First-principles data

Co at the fcc Cu Σ13 (431)[-111] symmetric tilt boundary, solute replacing Cu at 2.8 Å from the GB plane, coverage of 1 atom per 0.98 nm²; r²SCAN (remark: this method missed its lab check); dopant or impurity segregation energy, bulk Cu substitutional site as zero (negative if trapped): 0.01 eV